{"formula": "orthorhombic Na₃LiBr₂Cl₂", "sg": "#35", "xc": "PET-OMat-S (machine-learned potential)", "transverse wave speed cT in a polycrystalline solid [km/s]": 1.310, "Debye temperature ΘD from the average sound velocity [K]": 141.4}
{"formula": "monoclinic ordered Ge₀.₅Si₂.₅N₄", "sg": "#6", "case": "carbon substituting for nitrogen (site 7 of 8), 1 in 16", "xc": "mBJ", "total magnetic moment per cell [μB]": 1, "largest atomic spin magnetic moment [μB]": 0.411}
{"formula": "B20 chromium monosilicide", "xc": "PBE", "remark": "doubtful: it includes the strain energy of another functional's geometry", "E_form [eV/atom]": -0.24, "experiment": "formation enthalpy = -15 kcal/mol (298 K)"}
{"formula": "rhombohedral BiSbSeTe₂", "sg": "#160", "case": "two-dimensional structure, 2 layers", "xc": "PBE+D3(BJ)", "cleavage energy [J m⁻²]": 0.45}
{"formula": "chalcopyrite copper indium diselenide", "sg": "#122", "case": "(110) face, 6.1 Å film", "xc": "HSEsol", "computed Eg^dir [eV]": 1.829, "experiment": "bulk CuInSe2 (chalcopyrite, I-42d): band gap = 1.02 eV"}
{"formula": "NaCl-type calcium telluride", "case": "neutral tellurium self-interstitial, 32-atom cell", "xc": "PBEsol", "maximum atomic displacement in the host lattice [Å]": 1.271}
{"formula": "HfTiH4", "sg": "R-3m", "case": "(11-20) surface, 4.9 Å film", "xc": "PBE", "electron work function [eV]": 3.16}
{"formula": "alpha-germanium", "case": "(111) face, 13.1 Å film, hydrogen-capped", "xc": "r2SCAN", "E_vac − E_VBM [eV]": 4.57}
{"formula": "monoclinic TiPdSi₂", "sg": "#11", "case": "(010) face, 3.5 Å film", "xc": "PBEsol", "electron work function [eV]": 4.61}
{"formula": "MnAl12", "sg": "Im-3", "case": "Si substituting for Al, 1 in 24", "xc": "r2SCAN", "lattice constant a [Å]": 7.394, "average of the 11 shortest interatomic distances from the doping site [Å]": 2.737, "relative change in volume per atom [%]": -0.581}
{"formula": "trigonal B₃N₂P", "sg": "#156", "case": "germanium substituting for phosphorus, 1 in 4", "xc": "PBEsol", "near-Fermi-level density of states (DOS, window half-width ≈ 0.4 eV) [states/eV per atom]": 0.088}
{"formula": "monoclinic GeHfSiN₄", "sg": "#11", "xc": "LAK", "electron effective mass [m_0]": 0.65}